V_O with added N near the a-HfO2/a-In3GaZn2O8 interface, depth in a-In3GaZn2O8 = 6.4 Å, relative to interface 1 by HSE06 hybrid DFT (remark: one site in one model) -> total spin moment in charge state +1 0.00 Bohr magnetons, shortest interatomic distance from the N atom to a bonded neighbour, O, charge state +1 1.507 Å, net atomic charge on the N atom from IAO population analysis, charge state +1 -0.70 e
a-GaZnO (Ga:Zn = 1:2), Ga atom (neighbours O at 1.85, 1.86 and 1.90 Å; nearest metal Zn at 2.85 Å; 3.9 Å from the defect) with the most spin in its sphere at an O vacancy holding one H (charge 0; as H on metal; the missing O was bonded to 4 Zn; nearest metals Zn at 1.7 Å, Zn at 2.0 Å, Zn at 2.3 Å, Zn at 2.7 Å and Zn at 3.2 Å) by r2SCAN meta-GGA (remark: a learned potential made the glass; it may ionize in a larger cell; this form is never the stable one in HSE06) -> l = 0 component of the spin population in the atom's PAW augmentation sphere 0.139 electrons, p-orbital spin population in the atom's PAW sphere 0.118 electrons, local d spin magnetization in the PAW sphere 0.001 electrons
gas-phase EI fragmentation pathway XeF3 + e⁻ → XeF2 + F⁺ + 2e⁻ by B2GP-PLYP-D3(BJ)//ωB97X-D3(BJ) (remark: not checked against measurements) -> 0 K thermochemical limit for the reaction 17.35 eV
gaseous SnCl3(OtBu)⁻, doublet, anion of: (tert-butoxo)trichlorotin by ωB97X-D3(BJ) -> max. bond angle Cl-Sn-O 103 °
bulk HfF4 crystal (C2/c), etch reaction HfF4(s) + CH3SH(g) → HfF3(SCH3)(g) + HF(g) by ωB97M-V//r2SCAN+rVV10 (remark: only r2SCAN+rVV10 has a lab check's verdict) -> overall reaction energy per atom removed 3.72 eV
clean molybdenum (110) surface, MoCl5 adsorbed on a full inhibitor layer of trimethoxy(propyl)silane (bound by Si(nPr)(OMe)3 → SiC5H13O2* + CH2O* + ½ H2; 2.0 per nm²), supercell area of 1.54 nm² by transition-state theory on r2SCAN+rVV10 (remark: not checked against measurements; the adsorbed precursor is ionized, so this holds only at about one per cell; with estimated vibrations) -> activation energy for molecular desorption from the Arrhenius equation at 400 °C 2.07 eV, log10 of the desorption prefactor of the molecularly adsorbed species in s⁻¹ at 400 °C 16.8, log10 k_des (k_des in s⁻¹) for desorption of the intact molecule at 250 °C -3.1, log10 k_des (k_des in s⁻¹) for desorption of the intact molecule at 400 °C 1.4, log10 k_des (k_des in s⁻¹) for desorption of the intact molecule at 550 °C 4.2
In-Ga-Zn oxide (amorphous, 1:1:4 metal atomic ratio), nearest metal to an H on metal at an O vacancy holding one H (charge -1; with two electrons trapped on metals) by HSE06 on r2SCAN geometries (remark: such values missed their lab check; a learned potential made the glass; most sites may ionize in a larger cell; some sites include a lasting rearrangement of the glass; most sites are probably less stable than at charge +1) -> zinc-67 quadrupolar coupling magnitude C_Q averaged across 8 sites where the atom is zinc 17.9 MHz, minimum magnitude of the ⁶⁷Zn quadrupolar coupling constant C_Q over 8 sites where that atom is Zn 7.0 MHz, upper end of the range of ⁶⁷Zn C_Q magnitudes across 8 sites occupied by zinc 33.7 MHz, standard deviation (1σ) of the magnitude of the ⁶⁷Zn quadrupolar coupling constant C_Q over 8 Zn sites 8.2 MHz, mean absolute ⁷¹Ga quadrupolar coupling constant C_Q over 4 sites where that atom is Ga 16.2 MHz, ⁷¹Ga QCC magnitude (C_Q), min. of 4 sites where the metal is Ga 13.0 MHz
zinc-blende GeSi (F-43m), point defect Ta_{Si}, ordered supercell, defect charge +1, Ta displaced from the lattice site, akin to a vacancy–interstitial complex by r2SCAN meta-GGA -> off-centre shift of tantalum relative to the lattice site 2.17 Å
SiBr2Cl(ads) → SiBr2(ads) + Cl(ads) on Si-terminated tetragonal MoSi2(112) by harmonic transition-state theory on optB88-vdW//rev-vdW-DF2 (remark: the same calculation in rev-vdW-DF2 missed its lab check on barriers; the saddle has no imaginary mode on a rigid slab) -> log₁₀ of the forward rate constant k_f (s⁻¹) at 200 °C 9.2, log₁₀ of the forward rate constant k_f (s⁻¹) at 300 °C 9.7, log₁₀ of the forward rate constant k_f (s⁻¹) at 400 °C 10.2, log10 of the reverse rate constant in s⁻¹ at 300 °C, per site at unit coverages 6.8
amorphous In-Ga-Zn oxide (In:Ga:Zn = 3:1:2), In atom (with a share of the trapped electrons; neighbours O at 2.08, 2.12, 2.19, 2.20 and 2.34 Å; nearest metal Ga at 3.07 Å; 2.19 Å from the defect) at an O vacancy holding one H (charge -1; as H on metal; the missing O was bonded to 3 In; nearest metals In at 1.5 Å, In at 2.2 Å, Ga at 2.5 Å, In at 2.7 Å and In at 3.5 Å) by r2SCAN meta-GGA (remark: not checked against measurements; a learned potential made the glass; it may ionize in a larger cell; metals trap two of the electrons, and in HSE06 such forms are almost never as stable as charge +1; includes a lasting rearrangement of the glass; without the cell's charged background, about 0.2 eV higher per unit of positive charge; with the core hole its sign may differ) -> initial-state contribution to the In 1s binding energy shift from the average over In atoms in the defect-free film 0.27 eV, In 1s binding energy shift without final-state effects, relative to the same atom in the absence of the defect 0.30 eV
RuAl (Pm-3m), point defect Nb_{Ru} by RPBE + defect scattering theory (remark: not checked against measurements; may not be converged with the cell's size) -> residual resistivity per atomic percent in the dilute limit 7.13 μΩ cm per at.%
cleavage of Al(CH3)F2* into AlF2* and CH3* on γ-TiAl(110) terminated by Al by harmonic transition-state theory on rev-vdW-DF2 (remark: this method missed its lab check on barriers; only an estimate, as no saddle converged) -> log₁₀ of the forward rate constant k_f (s⁻¹) at 200 °C 4.6, log₁₀ of the forward rate constant k_f (s⁻¹) at 300 °C 6.1, log₁₀ of the forward rate constant k_f (s⁻¹) at 400 °C 7.1, log10 of the reverse rate constant in s⁻¹ at 300 °C, per site at unit coverages 10.3, log10 of the fraction of gas-phase collisions with the surface that lead to reaction at 300 °C 0.0